| Formula | Functional | Remark | Shortest interfacial Al–Ni bond, adsorbate Al to surface Ni [Å] | Minimum Al-Al bond length between adsorbate and surface [Å] | Shortest interfacial I–Al bond, adsorbate I to surface Al [Å] | Maximum C–C bond distance in the adsorbate [Å] | Largest Al-C bond length inside the adsorbate [Å] | Intramolecular Al–I bond length of the adsorbed species [Å] |
|---|---|---|---|---|---|---|---|---|
| Al(EtCp)I adsorbed on Al/Ni-terminated NiAl(110) | rev-vdW-DF2 | some starts fell apart, so it may be short-lived | 2.38 | 2.87 | 3.08 | 1.53 | 2.19 | 2.77 |